According to r2SCAN+D3(BJ), a neutral Sn interstitial in Hf2Sn3S4Se6 (space group P3m1) (45-atom cell, from the pure elements) has a defect formation enthalpy ΔHf of 1.0 eV. According to PBEsol, a neutral B interstitial in Sr4TaTi3O12 (space group Im-3m) (40-atom cell, from the pure elements) has a defect formation enthalpy ΔHf of 4.9 eV. According to r²SCAN, a neutral vacancy on the Si sublattice in InCa5Si2 (space group Fmmm) (32 atoms per supercell, pure elements as reference) has a defect formation enthalpy ΔHf of 1.6 eV. At the PET-OMat-S (machine-learned potential) level, neutral interstitial N in AlInN2 (space group Pmn21) (32 atoms per supercell, pure elements as reference) shows a defect formation enthalpy ΔHf of 3.8 eV. At the r2SCAN+rVV10 level, neutral interstitial Sc in Sc2MgBr6 (space group C2/m) (27 atoms per supercell, pure elements as reference) shows a defect formation enthalpy ΔHf of 1.5 eV. According to PET-MAD-S 1.6 (machine-learned potential), a neutral vanadium-on-Al antisite defect in Al3VZr2 (space group R-3m) (24 atoms per supercell, pure elements as reference) has a defect formation enthalpy ΔHf of 1.0 eV. According to HSE06, neutral interstitial Ga in Ga6Ge5 (space group R-3c) (44-site supercell, μ_Ga at the Ga-rich limit) (remark: doubtful: it includes the strain energy of another functional's geometry) has a defect formation enthalpy ΔHf of 2.2 eV. At the vdW-DF level, a neutral Cd-on-Sn antisite defect (site 1 of 2) in SnCdO2 (space group Pmm2) (24 atoms per supercell, pure elements as reference) (remark: doubtful: a label or description may not fit the structure that was computed) shows a defect formation enthalpy ΔHf of 1.0 eV. At the HSE06 level, a neutral Sn vacancy (site 3 of 3) in SiSn (space group C2) (30-atom cell, Sn-rich) (remark: doubtful: it includes the strain energy of another functional's geometry) shows a defect formation enthalpy ΔHf of 2.6 eV. At the r2SCAN+SOC level, a neutral vacancy on the Hf sublattice (site 1 of 3) in Hf6C5 (space group R-3m) (33-site supercell, μ_C at the C-rich limit) (remark: doubtful: it includes the strain energy of another functional's geometry) shows a defect formation enthalpy ΔHf of 1.2 eV. According to LDA, a neutral C interstitial in LaAuAs (space group P3m1) (27-atom cell, from the pure elements) (remark: doubtful: it includes the strain energy of another functional's geometry) has a defect formation enthalpy ΔHf of 2.1 eV. According to HSE06, a neutral vacancy on the Na sublattice (site 1 of 2) in PbNiNa2O4 (space group P2/m) (32 atoms per supercell, pure elements as reference) (remark: doubtful: it includes the strain energy of another functional's geometry) has a defect formation enthalpy ΔHf of 3.8 eV. According to LDA, a neutral As vacancy (site 2 of 2) in Al5As3Se3 (space group Pm) (33-atom cell, from the pure elements) (remark: doubtful: it includes the strain energy of another functional's geometry) has a defect formation enthalpy ΔHf of 4.2 eV. At the r2SCAN+SOC level, a neutral Mg-on-Pd antisite (next to 2 Mg, 8 Pd and 2 W) in MgWPd6 (space group P4/mmm) (32-atom cell, from the pure elements) (remark: doubtful: it includes the strain energy of another functional's geometry) shows a defect formation enthalpy ΔHf of 0.4 eV. According to r²SCAN, a neutral Ga interstitial in InGa7P2As6 (space group Cmm2) (32-atom cell, from the pure elements) has a defect formation enthalpy ΔHf of 3.5 eV. At the r²SCAN level, a neutral Al vacancy (12-fold site) in BaPt4Al6 (space group P-6m2) (33-atom cell, from the pure elements) shows a defect formation enthalpy ΔHf of 2.0 eV.